{"compound": "amorphous In-Ga oxide (In:Ga = 1:5)", "system": "Ga atom (bonded to 5 O; 2.48 Å from the defect) at an O vacancy holding one H (charge -1; as H on metal; the missing O was bonded to 4 Ga; nearest metals Ga at 1.4 Å, Ga at 1.8 Å, Ga at 2.3 Å, Ga at 2.5 Å and Ga at 3.3 Å)", "method": "LAK on r²SCAN geometries", "remark": "such values missed their lab check; a learned potential made the glass; it may ionize in a larger cell; metals trap two of the electrons, and in HSE06 such forms are almost never as stable as charge +1", "NQCC C_Q for Ga-71 [MHz]": -15.5}